Calculated properties

[DFT-HSE06] BaAu5Zn intermetallic (space group I-4m2, no. 119): DOS within ~0.2 eV of E_F = 0.322 states/eV per atom
[DFT-r2SCAN] Sr6Pt2Au intermetallic (space group P-31m, no. 162), (0001) biaxial strain, ε = +1.2% (remark: doubtful: the k-mesh, or the interpolation on it, may be too coarse): DOS within ~0.2 eV of E_F = 0.511 states/eV per atom
[DFT (LDA)] CoIr2PdGe4 (cobalt iridium palladium germanide) (space group Pm, no. 6): DOS within ~0.2 eV of E_F = 0.365 states/eV per atom
[DFT-PBEsol] CaPt6B2 (calcium platinum boride) (space group P6/mmm, no. 191): DOS within ~0.2 eV of E_F = 0.300 states/eV per atom
[DFT (LDA)] Pt2CuAl intermetallic (space group Pmmm, no. 47): DOS within ~0.2 eV of E_F = 0.233 states/eV per atom, ⟨v_F⟩ = 8.593 10⁵ m/s, ΔE relative to P4/mmm = 21.77 meV atom⁻¹
[DFT-HSE06] MnNi3Co (space group I4mm): DOS within ~0.2 eV of E_F = 0.238 states/eV per atom, spin polarization near E_F = -14.98 %, highest spin moment of any atom = 3.880 μB
[MS-PBEl] LaFeSi3 (space group I4mm), -4.5% uniaxial strain along [110]: DOS within ~0.2 eV of E_F = 0.441 states/eV per atom, strain-induced change in total energy = 21.58 meV atom⁻¹, uniaxial stress (tension positive) = -9.413 GPa
[MS-PBEl] Mg4Au3Sn (space group R-3m): DOS within ~0.2 eV of E_F = 0.301 states/eV per atom